Computed values

With HSE06 hybrid DFT, we obtain for AlRhCaSi2 (I-4m2) (remark: without LO-TO splitting) a top optical phonon of 427 cm⁻¹.
Calculations on ZnAg2Hf (Fm-3m) with rVV10 (remark: without LO-TO splitting) yield a top optical phonon of 146 cm⁻¹.
With HSE06 hybrid DFT, we obtain for Cs2LaAgI6 (P-3m1) (remark: without LO-TO splitting) a top optical phonon of 145 cm⁻¹.
With r2SCAN meta-GGA, we obtain for HfZnLa2O6 (R-3) (cell parameters taken from La2ZnPtO6) (remark: without LO-TO splitting) a top optical phonon of 762 cm⁻¹.
Calculations on TlK2PO4 (Imm2) with DFT (PBEsol) (remark: without LO-TO splitting) yield a top optical phonon of 992 cm⁻¹.
Calculations on LuNi4Au (F-43m) with DFT (PBEsol) (remark: without LO-TO splitting) yield a top optical phonon of 341 cm⁻¹.
With PET-OMat-S (machine-learned potential), we obtain for ordered AlP0.5As0.5 (R-3m) (remark: without LO-TO splitting) a top optical phonon of 333 cm⁻¹.
With r2SCAN meta-GGA, we obtain for ordered Mg0.2Cd0.8S0.4Te0.6 (R3m) (remark: without LO-TO splitting) a top optical phonon of 363 cm⁻¹.
With DFT-LDA, we obtain for 2H graphite (carbon) (shear strain of +1.2% between the [11-20] and [0001] directions) (remark: doubtful: the differences between the cells may be largely numerical noise or rounding; without LO-TO splitting) a top optical phonon of 1616 cm⁻¹. In the lab, unstrained C (graphite, P63/mmc) shows a highest zone-centre phonon of 1587 cm⁻¹ (single crystal, E1u mode, infrared-active).
With HSE06 hybrid DFT, we obtain for Pd2BaSi (R-3m) (remark: without LO-TO splitting) a top optical phonon of 271 cm⁻¹.
With r2SCAN meta-GGA, we obtain for Al2Ga5SbAs6 (R3m) (remark: without LO-TO splitting) a top optical phonon of 380 cm⁻¹.
With DFT (PBEsol), we obtain for ordered TiRh2Si0.5Ge0.5 (Cmmm) (biaxially strained by -0.75% in the (001) plane) (remark: without LO-TO splitting) a top optical phonon of 358 cm⁻¹.